Crystal & Space group & System & Functional & Result \\
\hline
Ca$_4$SbBr$_5$ & Cmmm & temperature: 300, bands: hse06, carriers: holes, doping: 19 & strained cells' stresses (r²SCAN+rVV10) & longitudinal modulus, as AMSET was given it 49 GPa \\
YMg$_5$Zr$_4$ & Cmmm & spin-orbit: if heavy & anisotropic Eliashberg theory in r²SCAN & superconducting temperature by anisotropic Eliashberg theory in r2SCAN, with any correction for spin-orbit coupling 1.9 K \\
Ag3Ge & Pmmn & - & r²SCAN & spin polarisation of the current, negative for the minority spin 0.00 %; lowest plasma frequency of any direction 5.76 eV; highest plasma frequency of any direction 6.37 eV; resistivity times mean free path 13.3 10⁻¹⁶ Ω m²; resistivity times mean free path, along the best axis 12.4 10⁻¹⁶ Ω m²; resistivity times mean free path, along the worst axis 14.2 10⁻¹⁶ Ω m² \\
BiSbTe$_2$Se$_2$ & Cm & - & r²SCAN+rVV10 & volume 31 Å³/atom \\